First-principles data

Within HSE06@PBE, a NaBiSSe(11-20) slab [R3m, No. 160] (film thickness 6.2 Å) is found to have a theoretical electronic band gap of 1.39 eV.
In substituting for Ge in Pt2GeSi [Pmc21] (1 in 8) was studied in DFT-LDA, where its unit-cell parameter a equals 3.640 Å, its unit-cell parameter b equals 6.009 Å, its unit-cell parameter c equals 5.647 Å, its mean distance between the dopant and its 8 nearest neighbours equals 2.729 Å and its ΔV/V (per-atom volumes) equals 1.060 %.
Within WC, a Zn-on-Li substitution in LiCl [R-3m, No. 166] (+1% biaxial strain in the (111) plane, 1/16 doping) (remark: doubtful: a missing or small moment may come from starting with too little spin, or none) is found to have a total spin magnetic moment of the cell of 0.000 μB and a highest spin magnetic moment among all atomic sites of 0.000 μB.
Within GGA-PBE, a 3C-SiC(110) slab [F-43m, No. 216] (15.4 Å slab, dangling bonds saturated with H) is found to have a valence band maximum below the vacuum level of 5.08 eV.
HfZr3CN3 [Amm2, No. 38] was studied in PET-OMAD-S (machine-learned potential), where its formation energy per atom equals -1.76 eV/atom.
A nanosheet of Bi2Br3I3 was studied in HSE06@PBE, where its theoretical electronic band gap equals 3.45 eV.
ScGe [Cmcm, No. 63] was studied in r²SCAN, where its density of states N(E) averaged over approximately E_F ± 0.2 eV equals 0.459 states/eV per atom and its Fermi-surface average of v_F equals 4.781 10⁵ m/s.
SrCaSn [Pnma, No. 62] was studied in revPBE, where its theoretical widest gap in the density of states around E_F equals 0.294 eV and its theoretical highest occupied to lowest unoccupied eigenvalue gap equals 0.294 eV.
A neutral N vacancy defect (site 2 of 2) in β-Nb2N [P-31m, No. 162] (supercell size: 27 atoms, chemical potential limit: N-rich) was studied in MACE-MPA-0 (machine-learned potential), where its E_form equals 3.29 eV.
Within r²SCAN, the neutral B self-interstitial in WMoB [P3m1, No. 156] (relative to the pure elements, supercell of 27 atoms) is found to have an E_form of 0.08 eV.
an Al2NP(11-20) slab [R3m, No. 160] (film thickness 8.7 Å) was studied in vdW-DF, where its valence band maximum below the vacuum level equals 5.07 eV.
A neutral In-on-Sc antisite in ScInN2 [I41/amd, No. 141] (cell size N_atoms = 32) was studied in GGA-PBEsol, where its average outward movement of the atoms coordinating the defect site equals 0.041 Å and its maximum change in position of a host atom equals 0.056 Å.